1H-CaAlSi in P-6m2 by rev-vdW-DF2 -> formation enthalpy -0.4 eV/atom
BaMg10Ag2 in Fmmm, (021) surface by r²SCAN -> γ_surf 0.8 J/m^2